First-principles data

Formula & Method & Remark & Electron injection barrier [eV] & Hole injection barrier [eV] \\
\hline
cubic SrTe (100) with a fcc Al (110) overlayer, fit 2 & r2SCAN+rVV10 with HSE06 band edges & this method failed a lab check: a barrier's change between two metals on one substrate & 0.783 & 1.41 \\
I4/mcm Mo5Si3(110) on P63/mmc BN(0001) & r2SCAN+rVV10 with HSE06 band edges & this method failed a lab check: a barrier's change between two metals on one substrate & 2.77 & 2.75 \\